reduced-density amorphous InGaZnO4 (ρ = 5.24 g cm⁻³), O atom (bonded to 1 In and 2 Zn; 3.72 Å from the defect) at interstitial H (charge +1; as a hydroxyl; nearest metals Zn at 2.5 Å, Zn at 2.6 Å, Ga at 3.3 Å, Zn at 3.4 Å and In at 3.4 Å) by LAK on r2SCAN geometries (remark: such values missed their lab check; a learned potential made the glass; includes a lasting rearrangement of the glass) -> ¹⁷O quadrupole coupling constant (C_Q) 4.52 MHz
amorphous indium gallium zinc oxide with an atomic ratio of In:Ga:Zn = 1:1:4, O atom (neighbours Ga at 1.84 Å (which has 4 O), Zn at 2.00 Å (4 O), Zn at 2.05 Å (4 O), In at 2.37 Å (4 O); 2.57 Å from the defect) at an O vacancy with one H 3.0 Å away (charge -1; as H on metal; the missing O was bonded to 1 In and 2 Zn; the metals nearest to the vacant site are In at 1.5 Å, Zn at 1.7 Å, Zn at 2.6 Å, Ga at 3.1 Å and Zn at 3.1 Å) by DFT (r2SCAN) (remark: such values missed their lab check; a learned potential made the glass; metals trap two of the electrons, and in HSE06 such forms are almost never as stable as charge +1) -> ¹⁷O quadrupole coupling constant (C_Q) -2.94 MHz, quadrupole asymmetry parameter η 0.62
amorphous gallium-zinc oxide (5:1 Ga:Zn), O atom (bonded to 3 Ga at 1.78 to 2.09 Å), quenched sample no. 7, free of defects by DFT (r2SCAN) (remark: such values missed their lab check; a learned potential made the glass) -> ¹⁷O quadrupole coupling constant (C_Q) 5.29 MHz, quadrupole asymmetry parameter η 0.59
amorphous indium gallium zinc oxide with an atomic ratio of In:Ga:Zn = 1:3:2, O atom (bonded to 2 Ga and 1 Zn; to 2 Ga and 2 Zn without the defect; 2.25 Å from the defect) at an O vacancy holding one H (charge -1; as H on metal; the missing O was bonded to 2 Ga and 2 Zn; nearest metals Ga at 1.8 Å, Zn at 2.2 Å, Ga at 2.4 Å, Zn at 3.3 Å and Ga at 3.6 Å) by LAK on r2SCAN geometries (remark: such values missed their lab check; a learned potential made the glass; metals trap two of the electrons, and in HSE06 such forms are almost never as stable as charge +1) -> ¹⁷O quadrupole coupling constant (C_Q) 5.42 MHz
amorphous indium gallium zinc oxide with an atomic ratio of In:Ga:Zn = 1:1:2, O atom (bonded to 1 In and 3 Zn at 1.97 to 2.25 Å), quenched sample no. 8, free of defects by DFT (r2SCAN) (remark: such values missed their lab check; a learned potential made the glass) -> ¹⁷O quadrupole coupling constant (C_Q) 3.22 MHz, quadrupole asymmetry parameter η 0.76
amorphous In-Ga oxide (In:Ga = 2:1), O atom (bonded to 2 In and 2 Ga; 2.86 Å from the defect) at an O vacancy (charge 0; the missing O was bonded to 2 In and 1 Ga; nearest metals Ga at 1.6 Å, In at 2.0 Å, In at 2.6 Å, In at 3.1 Å and In at 3.4 Å) by DFT (r2SCAN) (remark: such values missed their lab check; a learned potential made the glass) -> ¹⁷O quadrupole coupling constant (C_Q) -3.41 MHz, quadrupole asymmetry parameter η 0.45
amorphous In-Ga-Zn oxide (In:Ga:Zn = 3:2:1), O atom (bonded to 2 In and 1 Ga; 3.28 Å from the defect) at an O vacancy (charge +2; the missing O was bonded to 2 In, 1 Ga and 1 Zn; nearest metals In at 2.5 Å, Zn at 2.5 Å, In at 2.6 Å, Ga at 3.1 Å and Ga at 3.1 Å) by DFT (r2SCAN) (remark: such values missed their lab check; a learned potential made the glass) -> ¹⁷O quadrupole coupling constant (C_Q) 4.29 MHz, quadrupole asymmetry parameter η 0.37
amorphous indium-zinc oxide (1:5 In:Zn), O atom (bonded to 4 Zn; 2.81 Å from the defect) at interstitial H (charge -1; as a hydroxyl; nearest metals Zn at 2.3 Å, Zn at 2.3 Å, Zn at 2.5 Å, Zn at 2.5 Å and In at 2.6 Å) by LAK on r2SCAN geometries (remark: such values missed their lab check; a learned potential made the glass; it may ionize in a larger cell; metals trap two of the electrons, and in HSE06 such forms are almost never as stable as charge +1) -> ¹⁷O quadrupole coupling constant (C_Q) -0.81 MHz
amorphous indium-zinc oxide (2:1 In:Zn), O atom (bonded to 4 In; 3.36 Å from the defect) at an O vacancy (charge +2; the missing O was bonded to 3 In; nearest metals In at 2.3 Å, In at 2.7 Å, In at 2.8 Å, Zn at 2.9 Å and Zn at 3.0 Å) by DFT (r2SCAN) (remark: such values missed their lab check; a learned potential made the glass; includes a lasting rearrangement of the glass) -> ¹⁷O quadrupole coupling constant (C_Q) 2.81 MHz, quadrupole asymmetry parameter η 0.76
amorphous gallium-zinc oxide (2:1 Ga:Zn), O atom (bonded to 2 Ga and 1 Zn at 1.86 to 2.09 Å), quenched sample no. 3, free of defects by DFT (r2SCAN) (remark: such values missed their lab check; a learned potential made the glass) -> ¹⁷O quadrupole coupling constant (C_Q) 4.88 MHz, quadrupole asymmetry parameter η 0.41
amorphous In-Zn oxide (In:Zn = 1:1), O atom (bonded to 2 In and 2 Zn; 3.34 Å from the defect) at an O vacancy holding one H (charge +1; as H on metal; the missing O was bonded to 1 In and 2 Zn; nearest metals Zn at 1.8 Å, In at 2.1 Å, Zn at 2.4 Å, Zn at 3.4 Å and Zn at 3.5 Å) by HSE06 on r2SCAN geometries (remark: such values missed their lab check; a learned potential made the glass; the structure isn't a minimum in HSE06) -> ¹⁷O quadrupole coupling constant (C_Q) 2.95 MHz
amorphous indium gallium zinc oxide with an atomic ratio of In:Ga:Zn = 10:1:1, O atom (bonded to 4 In; 2.92 Å from the defect) at an O vacancy with one H 3.3 Å away (charge -1; as H on metal; the missing O was bonded to 2 Ga and 1 Zn; the metals nearest to the vacant site are Ga at 1.6 Å, In at 2.0 Å, Ga at 2.2 Å, Zn at 3.3 Å and In at 3.7 Å) by DFT (r2SCAN) (remark: such values missed their lab check; a learned potential made the glass; it may ionize in a larger cell; metals trap two of the electrons, and in HSE06 such forms are almost never as stable as charge +1; includes a lasting rearrangement of the glass; the sign means little, as η is near 1) -> ¹⁷O quadrupole coupling constant (C_Q) -1.98 MHz, quadrupole asymmetry parameter η 0.99
amorphous indium-gallium oxide (1:2 In:Ga), O atom (bonded to 2 In and 2 Ga at 1.91 to 2.48 Å), quenched sample no. 4, free of defects by HSE06 on r2SCAN geometries (remark: such values missed their lab check; a learned potential made the glass) -> ¹⁷O quadrupole coupling constant (C_Q) 3.43 MHz
amorphous In-Ga-Zn oxide (In:Ga:Zn = 1:4:1), O atom (bonded to 2 Ga and 1 Zn at 1.81 to 1.96 Å), defect-free, quenched sample 3 by DFT (r2SCAN) (remark: such values missed their lab check; a learned potential made the glass) -> ¹⁷O quadrupole coupling constant (C_Q) 4.96 MHz, quadrupole asymmetry parameter η 0.37
amorphous In-Ga oxide (In:Ga = 1:1), O atom (bonded to 1 In and 2 Ga at 1.87 to 2.14 Å), defect-free, quenched sample 7 by DFT (r2SCAN) (remark: such values missed their lab check; a learned potential made the glass) -> ¹⁷O quadrupole coupling constant (C_Q) 3.72 MHz, quadrupole asymmetry parameter η 0.87
amorphous indium-gallium oxide (1:5 In:Ga), O atom (bonded to 3 Ga; 2.70 Å from the defect) at an O vacancy holding one H (charge -1; as H on metal; the missing O was bonded to 1 In and 2 Ga; nearest metals Ga at 1.4 Å, Ga at 1.6 Å, In at 2.4 Å, Ga at 2.8 Å and Ga at 3.4 Å) by LAK on r2SCAN geometries (remark: such values missed their lab check; a learned potential made the glass; metals trap two of the electrons, and in HSE06 such forms are almost never as stable as charge +1) -> ¹⁷O quadrupole coupling constant (C_Q) 5.57 MHz
amorphous In-Ga-Zn oxide (In:Ga:Zn = 4:1:1), O atom (neighbours Zn at 1.97 Å (which has 5 O), Ga at 1.97 Å (4 O), In at 2.19 Å (3 O), In at 2.22 Å (6 O); 3.6 Å from the defect) at an O vacancy (charge 0; the missing O was bonded to 3 In; nearest metals In at 1.5 Å, In at 2.3 Å, In at 2.8 Å, In at 3.8 Å and In at 3.9 Å) by DFT (r2SCAN) (remark: such values missed their lab check; a learned potential made the glass; includes a lasting rearrangement of the glass) -> ¹⁷O quadrupole coupling constant (C_Q) 2.10 MHz, quadrupole asymmetry parameter η 0.79
amorphous gallium-zinc oxide (1:5 Ga:Zn), O atom (bonded to 4 Zn; 3.57 Å from the defect) at an O vacancy (charge +2; the missing O was bonded to 2 Ga and 1 Zn; nearest metals Ga at 1.9 Å, Zn at 2.2 Å, Zn at 3.3 Å, Zn at 3.5 Å and Zn at 3.5 Å) by LAK on r2SCAN geometries (remark: such values missed their lab check; a learned potential made the glass; includes a lasting rearrangement of the glass) -> ¹⁷O quadrupole coupling constant (C_Q) 4.84 MHz
amorphous Ga-Zn oxide (Ga:Zn = 1:1), O atom (bonded to 2 Ga and 1 Zn at 1.80 to 2.02 Å), defect-free, quenched sample 6 by HSE06 on r2SCAN geometries (remark: such values missed their lab check; a learned potential made the glass; the sign means little, as η is near 1) -> ¹⁷O quadrupole coupling constant (C_Q) 4.47 MHz
amorphous indium gallium zinc oxide with an atomic ratio of In:Ga:Zn = 2:3:1, O atom (bonded to 1 In, 1 Ga and 1 Zn; 3.28 Å from the defect) at an O vacancy holding one H (charge +1; as H on metal; the missing O was bonded to 2 In and 2 Ga; nearest metals Ga at 1.9 Å, In at 2.3 Å, Ga at 2.5 Å, In at 2.8 Å and Ga at 3.6 Å) by LAK on r2SCAN geometries (remark: such values missed their lab check; a learned potential made the glass) -> ¹⁷O quadrupole coupling constant (C_Q) 3.29 MHz
amorphous Ga-Zn oxide (Ga:Zn = 1:2), O atom (bonded to 1 Ga and 3 Zn at 1.83 to 2.47 Å), defect-free, quenched sample 4 by DFT (r2SCAN) (remark: such values missed their lab check; a learned potential made the glass) -> ¹⁷O quadrupole coupling constant (C_Q) 4.49 MHz, quadrupole asymmetry parameter η 0.43
amorphous indium-gallium oxide (3:1 In:Ga), O atom (bonded to 2 In and 1 Ga; 3.63 Å from the defect) at interstitial H (charge +1; as a hydroxyl; nearest metals Ga at 2.4 Å, In at 2.6 Å, In at 2.7 Å, In at 2.9 Å and In at 3.1 Å) by HSE06 on r2SCAN geometries (remark: such values missed their lab check; a learned potential made the glass) -> ¹⁷O quadrupole coupling constant (C_Q) 6.11 MHz
amorphous indium-zinc oxide (5:1 In:Zn), O atom (bonded to 4 In; 2.94 Å from the defect) at an O vacancy (charge +2; the missing O was bonded to 4 In; nearest metals In at 2.3 Å, In at 2.7 Å, In at 2.7 Å, In at 2.9 Å and In at 3.5 Å) by HSE06 on r2SCAN geometries (remark: such values missed their lab check; a learned potential made the glass; includes a lasting rearrangement of the glass) -> ¹⁷O quadrupole coupling constant (C_Q) 2.03 MHz
amorphous In-Ga-Zn oxide (In:Ga:Zn = 3:1:1), O atom (bonded to 3 In and 1 Zn at 2.07 to 2.22 Å), defect-free, quenched sample 5 by HSE06 on r2SCAN geometries (remark: such values missed their lab check; a learned potential made the glass) -> ¹⁷O quadrupole coupling constant (C_Q) 0.83 MHz
amorphous indium-zinc oxide (1:2 In:Zn), O atom (bonded to 2 In and 2 Zn; 2.72 Å from the defect) at an O vacancy holding one H (charge +1; as H on metal; the missing O was bonded to 1 In and 3 Zn; nearest metals Zn at 1.7 Å, Zn at 2.0 Å, Zn at 2.3 Å, In at 2.8 Å and In at 3.1 Å) by DFT (r2SCAN) (remark: such values missed their lab check; a learned potential made the glass; includes a lasting rearrangement of the glass) -> ¹⁷O quadrupole coupling constant (C_Q) 2.63 MHz, quadrupole asymmetry parameter η 0.45
amorphous In2O3, O atom (bonded to 4 In at 2.12 to 2.27 Å), defect-free, quenched sample 5 by HSE06 on r2SCAN geometries (remark: such values missed their lab check; a learned potential made the glass) -> ¹⁷O quadrupole coupling constant (C_Q) -1.48 MHz
amorphous indium gallium zinc oxide with an atomic ratio of In:Ga:Zn = 2:1:3, O atom (bonded to 1 In, 1 Ga and 1 Zn; to 2 In, 1 Ga and 1 Zn without the defect; 2.65 Å from the defect) at an O vacancy holding two H (charge +2; as one H on metal and a hydroxyl; the missing O was bonded to 4 In; nearest metals In at 2.2 Å, In at 2.2 Å, In at 2.5 Å, Zn at 3.0 Å and In at 3.1 Å) by HSE06 on r2SCAN geometries (remark: such values missed their lab check; a learned potential made the glass; includes a lasting rearrangement of the glass) -> ¹⁷O quadrupole coupling constant (C_Q) 4.75 MHz
amorphous indium gallium zinc oxide with an atomic ratio of In:Ga:Zn = 1:2:1, O atom (of a hydroxyl; neighbours Ga at 1.85 Å (which has 4 O), Zn at 2.10 Å (4 O), Zn at 2.23 Å (3 O); H at 1.017 Å; 1.02 Å from the defect) at interstitial H (charge -1; as a hydroxyl; nearest metals Ga at 2.2 Å, Zn at 2.4 Å, Zn at 2.5 Å, Ga at 2.5 Å and Zn at 2.6 Å) by DFT (r2SCAN) (remark: such values missed their lab check; a learned potential made the glass; metals trap two of the electrons, and in HSE06 such forms are almost never as stable as charge +1; includes a lasting rearrangement of the glass) -> ¹⁷O quadrupole coupling constant (C_Q) 4.56 MHz, quadrupole asymmetry parameter η 0.77